* F$_{6}$RhSr [R$\bar{3}$, rhombohedral]: DFT (r2SCAN) Rh–F nearest-neighbor distance 1.91 Å, Sr–F nearest-neighbor distance 2.44 Å
* In$_{2}$IrRh [P4/mmm, tetragonal]: DFT (r2SCAN) Ir–In nearest-neighbor distance 2.78 Å, Rh–In nearest-neighbor distance 2.78 Å
* Cr$_{3}$Cu$_{2}$S$_{8}$Ta [Pmna, orthorhombic]: DFT (r2SCAN) Cu–S nearest-neighbor distance 2.24 Å, Cr–S nearest-neighbor distance 2.39 Å, Ta–S nearest-neighbor distance 2.44 Å
* Ba$_{2}$NRhZn [P2$_{1}$/m, monoclinic]: r2SCAN+rVV10 Rh–N nearest-neighbor distance 1.91 Å, Rh–Zn nearest-neighbor distance 2.43 Å, Ba–N nearest-neighbor distance 2.70 Å
* NdPt2Si2 [P4/nmm]: DFT (r2SCAN) Pt–Si nearest-neighbor distance 2.44 Å, Nd–Si nearest-neighbor distance 3.21 Å
* Fe$_{2}$MgO$_{6}$Pb [R3, rhombohedral]: r2SCAN+U Fe–O nearest-neighbor distance 1.95 Å, Mg–O nearest-neighbor distance 2.07 Å, Pb–O nearest-neighbor distance 2.12 Å
* Fe$_{2}$Pt$_{9}$V [P4/mmm, tetragonal]: DFT (r2SCAN) Fe–Pt nearest-neighbor distance 2.72 Å, d$_{NN}$(Pt–Pt) 2.75 Å, V–Pt nearest-neighbor distance 2.75 Å
* Ti6CrBi2 [P-62m]: DFT (r2SCAN) Ti–Cr nearest-neighbor distance 2.50 Å, Ti–Bi nearest-neighbor distance 2.91 Å
* C$_{16}$H$_{15}$N$_{3}$O$_{6}$ [P1, triclinic]: r2SCAN+rVV10 H–O nearest-neighbor distance 0.97 Å, H–N nearest-neighbor distance 1.02 Å, C–H nearest-neighbor distance 1.08 Å, C–O nearest-neighbor distance 1.22 Å, O–N nearest-neighbor distance 1.24 Å, C–N nearest-neighbor distance 1.32 Å
* GePd$_{3}$Se [Pmc2$_{1}$, orthorhombic]: DFT (r2SCAN) Pd–Ge nearest-neighbor distance 2.42 Å, Pd–Se nearest-neighbor distance 2.51 Å
* Ga$_{4}$MgZn$_{4}$ [I4/mmm, tetragonal]: DFT (r2SCAN) d$_{NN}$(Zn–Zn) 2.69 Å, d$_{NN}$(Ga–Ga) 2.73 Å, Mg–Ga nearest-neighbor distance 2.89 Å
* Au$_{2}$BaF$_{12}$ [P$\bar{4}$3m, cubic]: DFT (r2SCAN) Au–F nearest-neighbor distance 1.88 Å, Ba–F nearest-neighbor distance 2.71 Å
* Ge$_{2}$La$_{6}$SiTe$_{3}$ [C2/m, monoclinic]: r2SCAN+rVV10 La–Ge nearest-neighbor distance 3.08 Å, La–Si nearest-neighbor distance 3.08 Å, La–Te nearest-neighbor distance 3.31 Å
* trigonal RbKAsCl6 [P312]: r2SCAN+rVV10 As–Cl nearest-neighbor distance 2.38 Å, K–Cl nearest-neighbor distance 3.06 Å, Rb–Cl nearest-neighbor distance 3.27 Å
* Ru$_{8}$ScY$_{3}$ [R3m, rhombohedral]: DFT (r2SCAN) d$_{NN}$(Ru–Ru) 2.59 Å, Y–Ru nearest-neighbor distance 3.03 Å, Sc–Ru nearest-neighbor distance 3.05 Å
* Sr3Ti2RuO9 [P-3m1]: DFT (r2SCAN) Ti–O nearest-neighbor distance 1.95 Å, Ru–O nearest-neighbor distance 1.97 Å, Sr–O nearest-neighbor distance 2.76 Å